First-principles data

| formula | space group | system | functional | remark | result |
|---|---|---|---|---|---|
| TaNb2C3 | Immm | on the lattice of TaNb2N3 | SCAN | - | density of states within about 0.2 eV of the Fermi level 0.296 states/eV per atom |
| Ag3Cu4Al3 | P3m1 | +3% biaxial strain in the (0001) plane | PBEsol | - | density of states within about 0.2 eV of the Fermi level 0.260 states/eV per atom; mean in-plane stress, positive in tension 4.495 GPa |
| AgInCuSn | Pmn21 | - | r2SCAN | - | density of states within about 0.2 eV of the Fermi level 0.343 states/eV per atom |
| TaVCo4 | F-43m | -2.4% uniaxial strain along [001] | PBEsol | - | density of states within about 0.2 eV of the Fermi level 1.740 states/eV per atom; spin polarisation near the Fermi level -1.97 %; largest spin moment on one atom 0.104 μB; energy relative to the unstrained cell 6.024 meV/atom; uniaxial stress, positive in tension -7.034 GPa |
| Al3AgSn | Cm | at 10 GPa | PBEsol | - | density of states within about 0.2 eV of the Fermi level 0.363 states/eV per atom |
| Co2TiAl4 | Cm | -1.5% uniaxial strain along [001] | LDA | - | density of states within about 0.2 eV of the Fermi level 0.639 states/eV per atom; energy relative to the unstrained cell 1.205 meV/atom; uniaxial stress, positive in tension -2.014 GPa |
| Mo3MnN4 | P2/m | - | LAK | doubtful | density of states within about 0.2 eV of the Fermi level 0.454 states/eV per atom; spin polarisation near the Fermi level 15.40 %; largest spin moment on one atom 3.539 μB |
| NbMoN2 | P-6m2 | at 2.5 GPa | r2SCAN | - | density of states within about 0.2 eV of the Fermi level 0.382 states/eV per atom |